Simulation summary

(11-20)-oriented MnSc2MgO6 surface (R-3), 10.5 Å film | HSEsol | calculated band gap: 2.95 eV